Compound; Symmetry; Case; Theory; Remark; Result
alpha-SnO; #129; In_{Sn} defect; DD-RSH-CAM; -; "minimum In–O interatomic distance in charge state -1 2.35 Å; displacement of In from the lattice site in charge state -1 0.14 Å"
anatase TiO2; -; In_{Ti} defect; r2SCAN; this charge state isn't settled; "minimum In–O interatomic distance in charge state -1 2.06 Å; displacement of In from the lattice site in charge state -1 0.00 Å"
normal spinel MgAl2O4; -; In_{Al} defect; r2SCAN; this charge state isn't settled; "minimum In–O interatomic distance in charge state +1 2.08 Å; displacement of In from the lattice site in charge state +1 0.02 Å"
cubic SrTiO3; Pm-3m; In on Ti's site; r2SCAN; this charge state isn't settled; "minimum In–O interatomic distance in charge state 0 2.08 Å; displacement of In from the lattice site in charge state 0 0.03 Å"
ordered Hf0.5Zr0.5O2; #4; In_{Hf} defect, alloy with ordered site occupancies; HSE06; -; "minimum In–O interatomic distance in charge state +1 2.06 Å; displacement of In from the lattice site in charge state +1 0.15 Å; minimum In–O interatomic distance in charge state -1 2.08 Å; displacement of In from the lattice site in charge state -1 0.06 Å"
monoclinic HfO2; #14; In_{Hf} defect; HSE06; -; "minimum In–O interatomic distance in charge state +2 2.06 Å; displacement of In from the lattice site in charge state +2 0.28 Å; minimum In–O interatomic distance in charge state +1 2.06 Å; displacement of In from the lattice site in charge state +1 0.14 Å; minimum In–O interatomic distance in charge state -1 2.09 Å; displacement of In from the lattice site in charge state -1 0.05 Å"
YAG (Y3Al5O12); Ia-3d; In on Al's site, on the 16a site with 6 O neighbours at a mean 1.92 Å; HSE06; this charge state isn't settled; "minimum In–O interatomic distance in charge state +1 2.10 Å; displacement of In from the lattice site in charge state +1 0.04 Å; minimum In–O interatomic distance in charge state 0 2.11 Å; displacement of In from the lattice site in charge state 0 0.00 Å"
B-Ta2O5; -; In_{Ta} defect; HSE06; -; "minimum In–O interatomic distance in charge state 0 2.00 Å; displacement of In from the lattice site in charge state 0 0.29 Å; minimum In–O interatomic distance in charge state -1 2.06 Å; displacement of In from the lattice site in charge state -1 0.13 Å; minimum In–O interatomic distance in charge state -2 2.04 Å; displacement of In from the lattice site in charge state -2 0.04 Å"
WO3; P21/c; In on W's site; DD-RSH-CAM; this charge state isn't settled; "minimum In–O interatomic distance in charge state +1 2.02 Å; displacement of In from the lattice site in charge state +1 0.38 Å; minimum In–O interatomic distance in charge state 0 2.00 Å; displacement of In from the lattice site in charge state 0 0.47 Å; minimum In–O interatomic distance in charge state -2 2.05 Å; displacement of In from the lattice site in charge state -2 0.20 Å"
ferroelectric LiTaO3; R3c; In on Li's site; HSE06; this charge state isn't settled; "minimum In–O interatomic distance in charge state +2 2.08 Å; displacement of In from the lattice site in charge state +2 0.05 Å; minimum In–O interatomic distance in charge state 0 2.32 Å; displacement of In from the lattice site in charge state 0 0.46 Å"
trigonal YOF; -; In_{Y} defect; HSE06; this charge state isn't settled; "minimum In–O interatomic distance in charge state -2 2.45 Å; displacement of In from the lattice site in charge state -2 0.03 Å"
wurtzite BeO; -; In_{Be} defect; r2SCAN; -; "minimum In–O interatomic distance in charge state -3 2.19 Å; displacement of In from the lattice site in charge state -3 0.24 Å"